With optB88-vdW, we obtain for hexagonal Ca2Rh6GaSnGe2 [P-6m2] (remark: doubtful: it includes the strain energy of another functional's geometry) an excess enthalpy over a mechanical mixture of P-6m2 CaRh3GaGe and P-6m2 CaRh3SnGe of 9.851 meV atom⁻¹.